Simulation summary

| Formula | Symmetry | System | Functional | Remark | Result | expt. |
|---|---|---|---|---|---|---|
| ZrMo2Se4Te2 | Cm | biaxially strained by -1.5% in the (010) plane | HISS+SOC | - | calculated smallest direct gap 0.669 eV | - |
| Mg2TaN3 | C2/c | - | DFT-HSE06 | - | lattice constant a 9.450 Å; lattice constant b 6.153 Å; lattice constant c 5.672 Å; density 6.160 g/cm³; mean distance to the nearest neighbour 2.005 Å; β of the conventional cell 117.4 ° | - |
| TiWMo2Co12 | P-6m2 | - | PET-OMat-S (machine-learned potential) | - | bulk modulus 222 GPa | - |
| Mg2Ga2O5 | P63/mmc | - | DFT-r2SCAN | - | reflectance at 589 nm 9.339 %; refractive index at 589 nm 1.880; extinction coefficient at 589 nm 0.000; refractive index at 193 nm 2.028; extinction coefficient at 193 nm 0.318 | - |
| C4Cl4S3 | P-1 | external pressure of 3 GPa | HSE06+D3 | - | calculated band gap 2.9 eV | - |
| rock-salt tantalum(IV) carbide | Fm-3m | ε_[110] = +0.8%, uniaxial | DFT-PBEsol | - | calculated band gap 0.0 eV | - |
| SrNiO3 | P63mc | -1.5% biaxial strain in the (11-20) plane | DFT-r2SCAN | doubtful | hole mass (harmonic mean over directions) 4.007 m_e | - |
| HgInGa4S8 | P-42m | - | DFT-r2SCAN | - | density of states within about 0.4 eV of the Fermi level 0.179 states/eV per atom | - |
| alpha-carbon monoxide | - | - | BEEF-vdW | - | shear modulus (Hill average) 1.28 GPa; Young's modulus (Hill average) 3.55 GPa; elastic constant C11 5.68 GPa; elastic constant C12 4.91 GPa; elastic constant C44 2.71 GPa | C11 2.41 GPa (α, 61 K, ultrasonic), C12 1.44 GPa (α, 61 K, ultrasonic) |
| ErOH | F-43m | - | MACE-MPA-0 (machine-learned potential) | - | lowest optical phonon at the zone centre (negative if imaginary) 234.9 cm⁻¹ | - |
| WMo2ReS8 | - | 2D form, uniaxial strain of -2% parallel to the shortest primitive vector | DFT-r2SCAN | - | work function 4.1 eV | - |
| HfZrMoTiO8 | P222 | ε_[010] = -0.8%, uniaxial | PBEsol+DMFT | - | largest lasting moment of a d shell in the paramagnet 1.779 μB; largest instantaneous moment of a d shell 2.135 μB | - |
| Pd8Al | I4/mmm | external pressure of 1.5 GPa | DFT-r2SCAN | - | density of states within about 0.2 eV of the Fermi level 1.026 states/eV per atom | - |
| ordered Hf0.5Zr0.5N | P-6m2 | P3m1 symmetry prior to optimization | DFT-PBEsol | - | density of states within about 0.2 eV of the Fermi level 0.261 states/eV per atom; energy relative to the P-6m2 structure 0.02 meV/atom | - |
| C30H12O4 | P-1 | at 2 GPa | r2SCAN+rVV10 | - | hole mass (harmonic mean over directions) 1.374 m_e | - |
| RbKAgAs | P21/m | - | PET-OMat-S (machine-learned potential) | - | shear modulus (Hill average) 8.73 GPa; Young's modulus (Hill average) 22.28 GPa; Poisson's ratio (Hill average) 0.277; longitudinal speed of sound in a polycrystal 2.701 km/s; transverse speed of sound in a polycrystal 1.501 km/s; elastic Debye temperature 155.3 K | - |